DFT results

GaN, N vacancy paired with an As atom occupying a N lattice site (V_N–As_N), charge 0, spin 1/2, about Cs symmetry, nucleus: Ga with 4 N at 1.92 to 1.94 Å, 6.19 Å from the atom with the most spin by PBEsol on HSE06 geometries (remark: the isotropic part lacks core polarization) -> ⁶⁹Ga isotropic hyperfine coupling 65.9 MHz, dipolar hyperfine coupling T(⁶⁹Ga) (A∥ = A_iso + 2T) 5.13 MHz